First-principles data

slab model of the orthorhombic Pca21 HfO2 (110) surface (free-standing, 8 cation layers), clean slab at -1.5% equibiaxial strain, polar axis along [001] by HSE06 on r2SCAN+rVV10 geometries (remark: not checked against measurements; the k-mesh can miss a band edge) → EA (bulk band edge, mean of both faces) 0.69 eV
aqueous cleavage of the B-O bond of [B(OH)3-OSiH3]⁻ (a cluster model of borosilicate glass) by HF with H3O⁺, 3 further explicit waters, etchant at 1 mol/L, its parts already together, dissociative path by PBE0-D3(BJ)/SMD//B3LYP-D4 (remark: this method missed its lab check; the change with temperature is unreliable) → log10 of the reaction rate per bond in 1/s from the Eyring equation at 80 °C with the preassociated etchant complex at 1 M 7.2